Within r²SCAN+rVV10 on rev-vdW-DF2 geometries, an ordered monolayer of the amine C4H11N (R-NH2 → RNH2*, R = butyl) on bare Al(111) substrate (remark: not checked against measurements; a thicker slab binds a little more weakly; a small difference, which magnifies errors) is found to have an incremental reaction energy per added molecule (3.63 → 4.15 nm⁻², negative if exothermic) of -0.3 eV and an incremental reaction energy per added molecule (4.15 → 4.84 nm⁻², negative if exothermic) of -0.7 eV. An ordered monolayer of the thiol C6H5F9S (R-SH → RS* + ½ H2, R = 1H,1H,2H,2H-perfluorohexyl) on bare Cu(100) substrate was studied in optB88-vdW on rev-vdW-DF2 geometries (remark: not checked against measurements; without the metal adatoms that real thiolates bind; a small difference, which magnifies errors), where its incremental reaction energy per added molecule (2.25 → 2.63 nm⁻², negative if exothermic) equals -1.8 eV and its incremental reaction energy per added molecule (2.63 → 3.16 nm⁻², negative if exothermic) equals -2.0 eV. An ordered monolayer of the sulfonic acid C18H38O3S (R-SO3H → RSO3* + ½ H2, R = octadecyl) on adsorbate-free NiAl(110) was studied in BEEF-vdW on rev-vdW-DF2 geometries (remark: not checked against measurements; a small difference, which magnifies errors), where its incremental reaction energy per added molecule (3.46 → 4.33 nm⁻², negative if exothermic) equals -3.8 eV. An ordered monolayer of the phosphonic acid C11H23O3P (R-PO(OH)2 → RPO3H* + H*, R = undec-10-enyl, H* on a surface anion) on adsorbate-free AlN(10$\bar{1}$0) was studied in BEEF-vdW on rev-vdW-DF2 geometries (remark: not checked against measurements; a small difference, which magnifies errors; at one density or more, protons moved, so the layer isn't quite the equation's product), where its incremental reaction energy per added molecule (2.59 → 3.24 nm⁻², negative if exothermic) equals -7.1 eV. Within BEEF-vdW on rev-vdW-DF2 geometries, an ordered monolayer of the sulfonic acid C12H26O3S (R-SO3H → RSO3* + H*, R = dodecyl, H* on a surface anion) on bare α-Al2O3(1-102) (remark: not checked against measurements; a small difference, which magnifies errors) is found to have an incremental reaction energy per added molecule (2.74 → 4.11 nm⁻², negative if exothermic) of -3.7 eV. Within r²SCAN+rVV10 on rev-vdW-DF2 geometries, an ordered monolayer of the phosphonic acid C6H2F5O3P (R-PO(OH)2 → RPO3H* + ½ H2, R = pentafluorophenyl) on adsorbate-free TiN(100) (remark: not checked against measurements; a small difference, which magnifies errors) is found to have an incremental reaction energy per added molecule (2.80 → 3.20 nm⁻², negative if exothermic) of -6.4 eV and an incremental reaction energy per added molecule (3.20 → 3.74 nm⁻², negative if exothermic) of -4.2 eV. Within BEEF-vdW on rev-vdW-DF2 geometries, an ordered monolayer of the alkyne C6H10 (R-C≡CH → RCC* + ½ H2, R = butyl) on bare Ta(110) substrate (remark: not checked against measurements; a small difference, which magnifies errors) is found to have an incremental reaction energy per added molecule (3.72 → 4.35 nm⁻², negative if exothermic) of -4.0 eV and an incremental reaction energy per added molecule (4.35 → 5.21 nm⁻², negative if exothermic) of -2.3 eV. An ordered monolayer of the phosphonic acid C6H2F5O3P (R-PO(OH)2 → RPO3H* + ½ H2, R = pentafluorophenyl) on bare W(110) was studied in BEEF-vdW on rev-vdW-DF2 geometries (remark: not checked against measurements; a small difference, which magnifies errors), where its incremental reaction energy per added molecule (2.83 → 3.54 nm⁻², negative if exothermic) equals -3.6 eV and its incremental reaction energy per added molecule (3.54 → 4.04 nm⁻², negative if exothermic) equals -2.2 eV. Within BEEF-vdW on rev-vdW-DF2 geometries, an ordered monolayer of the carboxylic acid C13H10O2 (R-COOH → RCOO* + ½ H2, R = biphenyl-4-yl) on bare Rh(111) substrate (remark: not checked against measurements; a small difference, which magnifies errors) is found to have an incremental reaction energy per added molecule (3.22 → 4.02 nm⁻², negative if exothermic) of -1.6 eV and an incremental reaction energy per added molecule (4.02 → 4.60 nm⁻², negative if exothermic) of 0.0 eV. An ordered monolayer of the phosphonic acid C18H39O3P (R-PO(OH)2 → RPO3H* + H*, R = octadecyl, H* on a surface anion) on bare rutile GeO$_{2}$(110) was studied in r²SCAN+rVV10 on rev-vdW-DF2 geometries (remark: not checked against measurements; sensitive to the slab's thickness; a small difference, which magnifies errors; at one density or more, protons moved, so the layer isn't quite the equation's product), where its incremental reaction energy per added molecule (2.80 → 3.74 nm⁻², negative if exothermic) equals -3.2 eV. Within optB88-vdW on rev-vdW-DF2 geometries, an ordered monolayer of the alcohol C12H26O (R-OH → RO* + H*, R = dodecyl, H* on a surface anion) on clean β-Ga$_{2}$O$_{3}$(010) (remark: not checked against measurements; the uncoated surface has a lower, rebuilt form; a small difference, which magnifies errors) is found to have an incremental reaction energy per added molecule (2.91 → 4.37 nm⁻², negative if exothermic) of -2.8 eV. An ordered monolayer of the phosphonic acid C18H39O3P (R-PO(OH)2 → RPO3H* + ½ H2, R = octadecyl) on bare Ni(111) was studied in r²SCAN+rVV10 on rev-vdW-DF2 geometries (remark: not checked against measurements; a small difference, which magnifies errors), where its incremental reaction energy per added molecule (3.21 → 3.85 nm⁻², negative if exothermic) equals -2.8 eV and its incremental reaction energy per added molecule (3.85 → 4.81 nm⁻², negative if exothermic) equals -3.3 eV.